Computed values

Calculations on Pt incorporated on the Ga sublattice (Pt_Ga) in zinc-blende GaAs (charge -2, spin 1/2, about Cs symmetry, nucleus: As with 4 Ga at 2.45 to 2.47 Å, 6.1 Å from the atom with the most spin, mean of 2 alike) with HSE06 hybrid DFT (remark: the isotropic part lacks core polarization; in a test radical the isotropic part was over 25% off the all-electron value) yield an isotropic ⁷⁵As hyperfine coupling a of 47.6 MHz and an axial ⁷⁵As hyperfine coupling b (A∥ = a + 2b) of 7.72 MHz.